## KLi2Sb (potassium lithium antimonide) [Amm2]
r2SCAN meta-GGA results
remark: doubtful
directionally averaged hole effective mass (harmonic mean): 0.435 m_0

## AlCdPS [R3m]
DFT (PBEsol) results
directionally averaged hole effective mass (harmonic mean): 0.334 m_0
modulus of rigidity (Hill average): 30.88 GPa
Hill Young's modulus EH: 81.31 GPa
elastic constant C11: 118.9 GPa
elastic constant C12: 49.48 GPa

## ZnCd2O3 [Cmc21]
mTASK results
directionally averaged hole effective mass (harmonic mean): 0.552 m_0

## SnPbScI7 (tin lead scandium iodide) [Cm]
DFT (PBEsol) results
remark: doubtful
directionally averaged hole effective mass (harmonic mean): 1.162 m_0

## InGaAl2Sb4 [P-42m]
DFT-LDA results
directionally averaged hole effective mass (harmonic mean): 0.101 m_0
modulus of rigidity (Hill average): 28.66 GPa
Hill Young's modulus EH: 73.00 GPa
elastic constant C11: 80.71 GPa
elastic constant C12: 40.63 GPa

## CsCuCdSe2 [Cmme]
AK13 results
directionally averaged hole effective mass (harmonic mean): 1.795 m_0

## CaZnO2 (calcium zinc oxide) [Pnma]
DFT (PBEsol) results
remark: doubtful
directionally averaged hole effective mass (harmonic mean): 1.290 m_0

## Ra2ZrTiO6 (radium zirconium titanium oxide) [Fm-3m]
DFT (PBEsol) results
remark: doubtful
directionally averaged hole effective mass (harmonic mean): 1.290 m_0

## AgCuTe4O10 [P-1]
r2SCAN+D3(BJ) results
directionally averaged hole effective mass (harmonic mean): 1.522 m_0
modulus of rigidity (Hill average): 25.31 GPa
Hill Young's modulus EH: 63.91 GPa
largest atomic spin magnetic moment: 0.642 μB
isotropic Poisson ratio (VRH): 0.262

## Ge2Zn3O5 [Cm]
DFT (PBEsol) results
directionally averaged hole effective mass (harmonic mean): 1.814 m_0
modulus of rigidity (Hill average): 17.62 GPa
Hill Young's modulus EH: 45.24 GPa
isotropic Poisson ratio (VRH): 0.284
longitudinal acoustic velocity (polycrystalline average): 3.316 km/s

## BeZn5Se6 (beryllium zinc selenide) [P3m1]
r2SCAN meta-GGA results
directionally averaged hole effective mass (harmonic mean): 0.372 m_0

## RbCsH2I4 [I422]
HSE06 hybrid DFT results
remark: doubtful
directionally averaged hole effective mass (harmonic mean): 0.963 m_0